DFT results

[LDA] perovskite-type BaZrO3 in which 1 Ba are replaced by La and 1 Ba by K, per 8 formula units, lowest-energy configuration found, zero stress, space group P-4m2, pseudocubic axes with a ≤ b ≤ c (remark: the same calculation in r2SCAN+rVV10 missed its lab check): soft-mode frequency along the a axis = 121 1/cm, soft phonon frequency for polarization along b = 121 1/cm, ω_soft (E ∥ c) = 65 1/cm, soft-mode fraction of the ionic dielectric constant along a = 0.23, relative contribution of the soft mode to the lattice dielectric constant along b = 0.23, soft-mode fraction of the ionic dielectric tensor component ε_ion,cc = 0.13